Relaxed structures from a DFT study of Be on B's site next to Be on B's site in BN (P63/mmc); at the measured lattice

They can include metastable forms, forms that only their symmetry keeps from distorting, and reference structures, such as a clean host or a free molecule. Many lattices were held, and may come from another functional. Learned potentials proposed many of the starting structures, and made any amorphous part.

A supercell with the defect (82 B, 2 Be and 84 N atoms, charge -1, net moment 1 μB), relaxed in HSE06:
168
Lattice="-8.764 6.5056 -6.661 -8.764 6.5056 6.661 8.764 6.5056 -6.661" pbc="T T T"
Be -1.207 12.309 -11.922
N -1.261 13.856 -11.755
B -3.756 9.398 -8.351
B -1.249 9.398 -8.358
N -2.503 10.122 -8.367
B -2.502 11.568 -8.361
B 0.001 11.567 -8.359
N -1.251 12.29 -8.359
B -1.251 13.735 -8.361
B -6.259 9.398 -8.332
B 1.252 9.4 -8.337
B 3.756 9.399 -8.325
N -5.008 10.122 -8.334
N 0.002 10.122 -8.339
N 2.505 10.122 -8.331
B -5.007 11.567 -8.338
N -6.259 12.29 -8.329
N -3.755 12.29 -8.347
B -6.26 13.736 -8.326
B -3.755 13.736 -8.345
N -5.008 14.459 -8.331
N -2.503 14.458 -8.347
B -5.008 15.905 -8.329
N -6.259 16.627 -8.325
B -7.478 5.767 -5.063
N -8.652 18.016 -5.135
N -6.205 5.062 -5.003
N -3.731 5.069 -4.99
N -1.252 5.075 -4.997
N 1.227 5.083 -5.013
N 3.7 5.094 -5.024
N 6.14 5.155 -4.985
B -4.981 5.791 -4.995
B -2.496 5.797 -4.992
B -0.011 5.805 -5.001
B 2.469 5.815 -5.018
B 4.92 5.861 -4.992
N -7.504 7.239 -5.047
N -4.996 7.238 -4.999
N -2.5 7.242 -4.991
N -0.009 7.25 -4.997
N 2.483 7.265 -4.998
N 4.972 7.299 -4.969
B -8.766 7.991 -5.041
B -6.26 7.954 -5.013
B -3.753 7.96 -4.994
B -1.256 7.969 -4.994
B 1.237 7.979 -4.996
B 3.73 8.005 -4.979
B 6.262 8.014 -5.014
N -8.748 9.442 -4.996
N -6.247 9.404 -4.999
N -3.747 9.405 -4.994
N -1.252 9.412 -4.994
N 1.241 9.422 -4.994
N 3.74 9.446 -4.986
B -7.495 10.137 -4.995
B -4.998 10.122 -4.995
B -2.501 10.13 -4.994
B -0.006 10.139 -4.996
B -10.01 10.157 -4.992
B 2.49 10.152 -4.994
N -10.007 11.597 -4.984
N -7.485 11.575 -4.993
N -4.987 11.566 -4.994
N -2.495 11.573 -4.996
N -0.003 11.582 -5
B -8.74 12.297 -4.99
B -6.234 12.289 -4.993
B -3.742 12.292 -4.995
B -1.249 12.3 -5
N -8.719 13.722 -4.985
N -6.217 13.725 -4.991
N -3.733 13.735 -4.996
N -1.247 13.744 -5.002
B -7.467 14.445 -4.985
B -4.978 14.459 -4.994
B -2.491 14.465 -4.998
N -7.426 15.876 -4.995
N -4.963 15.901 -4.997
B -8.678 16.6 -4.993
B -6.21 16.625 -5.003
B -9.966 14.472 -4.927
N -9.892 15.87 -4.851
Be -11.242 16.613 -4.723
B -2.504 2.893 -1.658
B 0.001 2.893 -1.663
N -3.755 3.616 -1.661
N -1.252 3.616 -1.661
N 1.253 3.616 -1.668
B -6.26 5.062 -1.677
B -3.755 5.062 -1.658
B -1.252 5.062 -1.654
B 1.252 5.062 -1.664
N -7.511 5.785 -1.685
N -5.007 5.785 -1.664
N -2.503 5.784 -1.652
N 0.001 5.784 -1.657
B -7.511 7.23 -1.687
B -5.007 7.231 -1.66
N -8.763 7.953 -1.688
N -6.259 7.953 -1.671
N 1.253 7.953 -1.658
B -11.267 9.398 -1.68
B -8.763 9.398 -1.681
B -6.259 9.398 -1.664
B 1.252 9.399 -1.653
N -12.519 10.121 -1.671
N -10.015 10.121 -1.675
N -7.511 10.121 -1.67
N -5.007 10.121 -1.651
N 0.001 10.121 -1.651
B -15.024 11.568 -1.664
B -12.519 11.568 -1.669
B -10.016 11.567 -1.671
B -7.511 11.567 -1.667
N -13.771 12.29 -1.668
N -11.267 12.29 -1.665
N -8.763 12.289 -1.666
N -6.259 12.29 -1.661
B -13.771 13.736 -1.67
B -11.267 13.737 -1.672
B -8.764 13.736 -1.669
B -6.26 13.736 -1.663
B -3.755 13.736 -1.652
N -15.023 14.459 -1.672
N -12.519 14.458 -1.669
N -10.015 14.458 -1.666
N -7.511 14.459 -1.666
N -5.007 14.459 -1.661
N -2.504 14.459 -1.658
B -2.503 7.231 -1.642
B 0 7.231 -1.649
N -3.755 7.953 -1.647
N -1.251 7.953 -1.644
B -3.755 9.399 -1.636
B -1.251 9.399 -1.633
N -2.503 10.122 -1.635
B -5.008 11.567 -1.65
B -2.504 11.566 -1.632
B 0.003 11.566 -1.636
N -3.755 12.29 -1.645
N -1.251 12.29 -1.626
B -1.251 13.737 -1.642
B -7.531 10.14 1.647
N -2.517 2.953 1.673
B -3.764 3.663 1.676
N -6.273 5.084 1.66
N -3.761 5.101 1.675
B -7.519 5.803 1.658
B -5.019 5.807 1.664
B -2.497 5.825 1.687
N -7.522 7.245 1.653
N -5.029 7.238 1.662
N -2.495 7.258 1.716
B -8.766 7.966 1.654
B -6.271 7.97 1.656
B -3.775 7.974 1.707
N -11.252 9.404 1.664
N -8.773 9.411 1.652
N -6.298 9.415 1.65
B -12.495 10.129 1.667
B -10.014 10.135 1.66
B -5.038 10.127 1.679
N -3.845 9.384 1.758
N -7.511 5.785 4.993
B -7.511 7.23 4.997
N -8.763 7.953 4.995
